| crystal | symmetry | case | theory | density of states N(E) averaged over approximately E$_{F}$ ± 0.2 eV [states/eV per atom] |
|---|---|---|---|---|
| RuMgN$_{2}$ | R3m | (11$\bar{2}$0) slab, d$_{slab}$ = 4.9 Å | r2SCAN+rVV10 | 0.783 |
| Sn$_{2}$CdNi | P$\bar{3}$m1 | (10$\bar{1}$0) slab, d$_{slab}$ = 7.3 Å | DFT (PBE) | 0.558 |